Calculated properties

Compound & Space group & System & Theory & Result \\
\hline
ZrTi3O8 & P2/m & - & GGA-PBE & hole mass (harmonic mean over directions) 2.360 m_e \\
TlSc2PAs2 & P-6m2, hexagonal & - & SevenNet-l3i5 (machine-learned potential) & energy of formation -0.5 eV per atom \\
Mg4SSe3 & Pm & -3.6% uniaxial strain along [001] & SevenNet-0 (machine-learned potential) & volume 26 Å³ per atom \\
MgCdHg8Se10 & P3m1 & - & MACE-MPA-0 (machine-learned potential) & shear modulus (Hill average) 12.88 GPa; Young's modulus (Hill average) 34.87 GPa; elastic constant C11 57.91 GPa; elastic constant C12 34.92 GPa; elastic constant C13 26.38 GPa; elastic constant C33 66.53 GPa \\